formula  space group  case  method  remark  highest power factor over relaxation time (with a coefficient of at least 100 microvolt per K, 300 K) [×10¹⁰ W/(m K² s)]  highest power factor over relaxation time (with a coefficient of at least 100 microvolt per K, 600 K) [×10¹⁰ W/(m K² s)]  highest power factor over relaxation time (with a coefficient of at least 100 microvolt per K, 900 K) [×10¹⁰ W/(m K² s)]
W2SeS3  P-6m2  holes in the valence band  r²SCAN + SOC  The undoped crystal's own electrons and holes change the coefficient by 10 μV/K or more up to 10¹⁸ per cm³ at 900 K, and the second set's often at heavier doping and lower temperature too. Those values hang on the gap, and on giving electrons and holes the same relaxation time. r2SCAN usually makes a gap too narrow. HSE06 gives these bands a gap of 1.14 eV  2.2  7.6  16